{"compound": "Cd5Hg2Te7", "space_group": "R3m", "method": "PBEsol", "ΔHf [eV atom⁻¹]": -0.3}
{"compound": "YTiAu6", "space_group": "Pmm2", "method": "HSE06", "remark": "doubtful: it includes the strain energy of another functional's geometry", "ΔHf [eV atom⁻¹]": -0.5}
{"compound": "Ir₇Zn", "space_group": "Fm3̄m, #225", "method": "SevenNet-0 (machine-learned potential)", "ΔHf [eV atom⁻¹]": 0.0}
{"compound": "BaScIn₂O₆", "space_group": "R3̄, #148", "method": "OFR2", "ΔHf [eV atom⁻¹]": -2.1}
{"compound": "Ca₂SiSe₄", "space_group": "Cmmm, #65", "method": "AM05", "remark": "doubtful: it includes the strain energy of another functional's geometry", "ΔHf [eV atom⁻¹]": -1.2}
{"compound": "ordered NiS₀.₅Se₀.₅", "space_group": "P4̄m2, #115", "method": "GAM", "remark": "doubtful: it relaxed to a cell whose proportions differ from the given one's by over 8%", "ΔHf [eV atom⁻¹]": 0.0}
{"compound": "CaPb₂S₃", "space_group": "I4/mmm, #139", "method": "LDA", "ΔHf [eV atom⁻¹]": -1.2}
{"compound": "LaTiNi₂Ge₂", "space_group": "P3̄m1, #164", "method": "RPA@r²SCAN", "ΔHf [eV atom⁻¹]": -0.7}
{"compound": "U₂Nb", "space_group": "P6/mmm, #191", "method": "LAK", "ΔHf [eV atom⁻¹]": 0.0}
{"compound": "C6H18B3Cl6N3Pb3", "space_group": "R3c", "method": "rVV10", "ΔHf [eV atom⁻¹]": -0.4}
{"compound": "PdGe", "space_group": "F-43m", "method": "AM05", "remark": "doubtful: it includes the strain energy of another functional's geometry", "ΔHf [eV atom⁻¹]": 0.1}
{"compound": "Zn7Se6Te", "space_group": "R3m", "method": "SevenNet-l3i5 (machine-learned potential)", "ΔHf [eV atom⁻¹]": -0.7}
{"compound": "RuPtNi₃Al₅", "space_group": "P4mm, #99", "method": "PBEsol", "ΔHf [eV atom⁻¹]": -0.7}
{"compound": "Sr₃Li₂Zn₂Sb₄", "space_group": "P3̄m1, #164", "method": "r2SCAN", "ΔHf [eV atom⁻¹]": -0.9}
{"compound": "ordered Al₀.₅In₀.₅Cl₃", "space_group": "C2/c, #15", "method": "r²SCAN+D3(BJ)", "remark": "doubtful: it includes the strain energy of another functional's geometry", "ΔHf [eV atom⁻¹]": -1.6}
{"compound": "W₃C", "space_group": "Pnma, #62", "method": "optB88-vdW", "remark": "doubtful: it includes the strain energy of another functional's geometry", "ΔHf [eV atom⁻¹]": 0.1}
{"compound": "Cs₂LaRuO₆", "space_group": "Fm3̄m, #225", "method": "BEEF-vdW", "ΔHf [eV atom⁻¹]": -1.7}
{"compound": "Y₂CuInO₅", "space_group": "P3m1, #156", "method": "rev-vdW-DF2", "ΔHf [eV atom⁻¹]": -2.4}
{"compound": "YAgCuCd", "space_group": "F-43m", "method": "PBEsol", "ΔHf [eV atom⁻¹]": -0.2}
{"compound": "PbMoF₆", "space_group": "P312, #149", "method": "r2SCAN", "ΔHf [eV atom⁻¹]": -2.7}
{"compound": "NbIrSi", "space_group": "Pnma", "method": "r²SCAN+SOC", "ΔHf [eV atom⁻¹]": -0.9}
{"compound": "MnCu5Sb", "space_group": "P4/mmm", "method": "HSE06", "remark": "doubtful: it includes the strain energy of another functional's geometry", "ΔHf [eV atom⁻¹]": 0.1}
{"compound": "Pt₄Au₃Sn", "space_group": "I4/mmm, #139", "method": "MACE-MPA-0 (machine-learned potential)", "ΔHf [eV atom⁻¹]": -0.1}
{"compound": "TiFe3In2", "space_group": "P4/mmm", "method": "r²SCAN-L", "remark": "doubtful: it includes the strain energy of another functional's geometry", "ΔHf [eV atom⁻¹]": 0.1}
{"compound": "Fe₂MnPt", "space_group": "Fm3̄m, #225", "method": "RPA@PBEsol", "remark": "doubtful: it includes the strain energy of another functional's geometry", "ΔHf [eV atom⁻¹]": -0.1}
{"compound": "ZnMgSe2", "space_group": "P1", "method": "PBEsol", "ΔHf [eV atom⁻¹]": -0.9}
{"compound": "Ni₄PdAl₃", "space_group": "P4/mmm, #123", "method": "MS-B86bl", "remark": "doubtful: it includes the strain energy of another functional's geometry", "ΔHf [eV atom⁻¹]": -0.6}
{"compound": "Ti₂Co₃Ga", "space_group": "R3̄m, #166", "method": "BEEF-vdW", "remark": "doubtful: it includes the strain energy of another functional's geometry", "ΔHf [eV atom⁻¹]": -0.3}
{"compound": "KMnVF₆", "space_group": "P312, #149", "method": "PBEsol", "ΔHf [eV atom⁻¹]": -2.6}
{"compound": "CrAu3", "space_group": "Pm-3m", "method": "r2SCAN", "ΔHf [eV atom⁻¹]": -0.1}
{"compound": "LiNCO", "space_group": "R-3", "method": "vdW-DF-C09", "remark": "doubtful: it includes the strain energy of another functional's geometry", "ΔHf [eV atom⁻¹]": -0.2}
{"compound": "Mn3Al2Sn", "space_group": "Cmmm", "method": "LDA", "remark": "doubtful: it includes the strain energy of another functional's geometry", "ΔHf [eV atom⁻¹]": 0.0}